La4NiI3 in P-6m2 was studied in r2SCAN, where its net magnetization equals 0.0 μB/atom.

Within r2SCAN, tetragonal WFe2B2 in P4/mbm, no. 127 is found to have a net magnetization of 0.7 μB/atom.

cubic TaRuP in F-43m, no. 216 was studied in r2SCAN, where its net magnetization equals 0.0 μB/atom.

Within r2SCAN, cubic Ca3Hg3Sb4 in I-43d, no. 220 is found to have a net magnetization of 0.0 μB/atom.

Within r2SCAN, A-gadolinia is found to have a net magnetization of 0.0 μB/atom.

As4S3 in R3 was studied in r2SCAN+rVV10, where its net magnetization equals 0.0 μB/atom.

Within r2SCAN, monoclinic LaDyTi2O5S2 in C2/m, no. 12 (remark: 4f moments left out) is found to have a net magnetization of 0.0 μB/atom.

cubic CaTe2 in Pa-3, no. 205 was studied in HSE06, where its net magnetization equals 0.0 μB/atom.

Within r2SCAN, rhombohedral Mg5Re2H12 in R-3m, no. 166 is found to have a net magnetization of 0.0 μB/atom.

Within r2SCAN+rVV10, hexagonal Sr2Pr3As4Br in P63/mmc, no. 194 (remark: 4f moments left out) is found to have a net magnetization of 0.0 μB/atom.

Within r2SCAN+rVV10, tetragonal GeTe4 in I-42d, no. 122 is found to have a net magnetization of 0.0 μB/atom.

trigonal AuCl (gold monochloride) in P3221, no. 154 was studied in r2SCAN+D4, where its net magnetization equals 0.0 μB/atom.

monoclinic TiSnS4 in P2/m, no. 10 was studied in rev-vdW-DF2, where its net magnetization equals 0.0 μB/atom.

orthorhombic CaScGaO4 in Pnma, no. 62 was studied in HSE06, where its net magnetization equals 0.0 μB/atom.

Within HSEsol, orthorhombic TeO2 (tellurium dioxide) in Fdd2, no. 43 is found to have a net magnetization of 0.0 μB/atom.

orthorhombic IrSbS3 in Pnma, no. 62 was studied in r2SCAN, where its net magnetization equals 0.0 μB/atom.

orthorhombic CuPd3O4 in Pmna, no. 53 was studied in r2SCAN+rVV10, where its net magnetization equals 0.0 μB/atom.

Within r2SCAN+rVV10, monoclinic K11Bi5O12 in Cm, no. 8 is found to have a net magnetization of 0.0 μB/atom.

Within rev-vdW-DF2, monoclinic LiMg2SbP in P21, no. 4 is found to have a net magnetization of 0.0 μB/atom.

orthorhombic NaCaBrCl4 in Pnma, no. 62 was studied in HSEsol, where its net magnetization equals 0.0 μB/atom.

monoclinic CaLuTaN3 in C2/m, no. 12 was studied in HSE06, where its net magnetization equals 0.0 μB/atom.

orthorhombic Y5Bi2O6F9 in Cmc21, no. 36 was studied in r2SCAN, where its net magnetization equals 0.0 μB/atom.

trigonal CaMgTe2 in P-3m1, no. 164 was studied in r2SCAN+rVV10, where its net magnetization equals 0.0 μB/atom.

tetragonal TlCuO in P4/nmm, no. 129 was studied in r2SCAN+U, where its net magnetization equals 0.0 μB/atom.